Computed values

Fe₃S₄ (triiron tetrasulfide) (space group P1̄) by DFT (r2SCAN) -> density of states at the Fermi level 0.33 per eV per atom
CaAu₅Al (space group I4̄m2) by DFT (r2SCAN) -> density of states at the Fermi level 0.33 per eV per atom
BaHg₄ (space group I4/mmm) by DFT (r2SCAN) -> density of states at the Fermi level 0.41 per eV per atom
Cu₂Ga (space group P6̄2m) by DFT (r2SCAN) -> density of states at the Fermi level 0.26 per eV per atom
Ti₃Ta₂Al₃ (space group Immm) by DFT (r2SCAN) -> density of states at the Fermi level 0.70 per eV per atom
La₆Ag₃Al (space group P2₁/m) by DFT (r2SCAN) -> density of states at the Fermi level 0.93 per eV per atom
Pd₈AuGe₂ (space group Immm) by DFT (r2SCAN) -> density of states at the Fermi level 0.40 per eV per atom
Nb₄Sn₂C (space group Pbam) by DFT (r2SCAN) -> density of states at the Fermi level 0.48 per eV per atom